Calculated properties

Q: What does DFT-PBEsol give for the CaBiO₂Cl(110) surface [P2₁/m] (t_film = 10.2 Å)?
A: The ionization energy is 6.25 eV.

Task: estimate the HISS result for Nb substituting for Pt (site 1 of 2) in a sheet of HfTiPt2Se8 (1 in 4).
Answer: ionization energy 5.92 eV

Task: estimate the DFT-PBEsol result for titanium replacing tin in a sheet of HfZrSnS₆ (1 out of 4).
Answer: ionization energy 6.46 eV

Task: estimate the DFT-HSE06 result for the (11-20) surface of InGa3P3As [R3m] (7.9 Å film).
Answer: ionization energy 5.66 eV

Task: estimate the rVV10 result for a sheet of Nb2Mo3S7Se3 [Cm] (1 layer) (remark: doubtful).
Answer: ionization energy 6.04 eV

Task: estimate the DFT-PBEsol result for the PtS₂(001) surface [Fd3̄m] (t_film = 12.5 Å).
Answer: ionization energy 5.52 eV

Task: estimate the DFT-r2SCAN result for the LiFeSi₂O₆(110) surface [C2/c] (t_film = 12.6 Å) (remark: not the ground state).
Answer: ionization energy 6.98 eV

Task: estimate the DFT (LDA) result for the (010) surface of LaO2 [C2/m] (10.2 Å film).
Answer: ionization energy 3.84 eV

Task: estimate the DFT-HSE06 result for the Ca₂MgPAs(010) surface [Cmc2₁] (t_film = 7.9 Å).
Answer: ionization energy 3.62 eV

Q: What does DFT-HSE06 give for the Tl₂Cu₂GeTe₄(110) surface [Fmm2] (t_film = 4.1 Å)?
A: The ionization energy is 5.44 eV.

Task: estimate the DFT-HSE06 result for the PbO₂(001) surface [C2/m] (t_film = 8.4 Å).
Answer: ionization energy 8.50 eV

Task: estimate the OFR2 result for a free-standing 2D crystal of Zr₂SeTe₃.
Answer: ionization energy 4.91 eV

Task: estimate the mBEEF result for a free-standing 2D crystal of PtSSe (remark: doubtful).
Answer: ionization energy 6.84 eV

Task: estimate the BEEF-vdW result for the Ga₅NAs₄(100) surface [Imm2] (t_film = 7.7 Å).
Answer: ionization energy 5.44 eV

Task: estimate the SOGGA result for a sheet of Cd2SnBr6 [C2/m] (1 layer).
Answer: ionization energy 6.27 eV

Q: What does DFT-r2SCAN give for the GaMoO₄F(100) surface [P4/nmm] (t_film = 13.6 Å)?
A: The ionization energy is 8.41 eV.

Q: What does DFT (LDA) give for a sheet of GeSiS3 [P21/c] (1 layer)?
A: The ionization energy is 6.06 eV.

Q: What does r2SCAN+rVV10 give for the SrRuFeO₆(112̄0) surface [P312] (t_film = 7.6 Å)?
A: The ionization energy is 6.20 eV.

Task: estimate the DFT (LDA) result for the ScBi₃O₆(010) surface [P2₁/c] (t_film = 12.3 Å) (remark: doubtful: the cell may not be fully relaxed).
Answer: ionization energy 5.86 eV

Task: estimate the r2SCAN+D3(BJ)-ATM+SOC result for the NbAsO₅(100) surface [P4/n] (t_film = 13.2 Å).
Answer: ionization energy 8.18 eV

Q: What does DFT-PBEsol give for the (010) surface of InAl2N3 [Cc] (9.7 Å film)?
A: The ionization energy is 5.30 eV.

Q: What does AM05 give for the (100) surface of In2W3O12 [Pbcn] (13.5 Å film)?
A: The ionization energy is 7.88 eV.

Q: What does HSE03 give for a sheet of N2S3Cl2 [P21] (3 layers) (remark: doubtful)?
A: The ionization energy is 6.31 eV.

Task: estimate the DFT-HSE06 result for the Pt₂AuTe₃(0001) surface [P3̄m1] (t_film = 5.1 Å).
Answer: ionization energy 5.20 eV

Task: estimate the HISS result for the Ca₂MgWN₄(110) surface [Pmn2₁] (t_film = 9.5 Å).
Answer: ionization energy 4.47 eV

Task: estimate the DFT-r2SCAN result for the Ba₂AlSiP(010) surface [P2₁/m] (t_film = 13.0 Å).
Answer: ionization energy 2.92 eV

Task: estimate the MVS result for a free-standing 2D crystal of VPt₂SSe₅ [Cm] (N = 2 layers) (remark: doubtful).
Answer: ionization energy 5.68 eV

Task: estimate the HISS result for the AgCuF₆(112̄0) surface [R3̄] (t_film = 7.9 Å).
Answer: ionization energy 11.12 eV

Task: estimate the DFT-HSE06 result for the (10-10) surface of CsH [P63/mmc] (11.2 Å film).
Answer: ionization energy 2.76 eV

Q: What does SOGGA give for the Cd₃ZnTe₄(010) surface [Pmc2₁] (t_film = 15.6 Å)?
A: The ionization energy is 5.14 eV.

Q: What does rev-vdW-DF2 give for the K₂PbSnAs₂(112̄0) surface [P3m1] (t_film = 4.2 Å)?
A: The ionization energy is 3.58 eV.

Task: estimate the DFT (LDA) result for the Cd₃Hg₂S₄Se(100) surface [I4̄m2] (t_film = 6.3 Å).
Answer: ionization energy 5.57 eV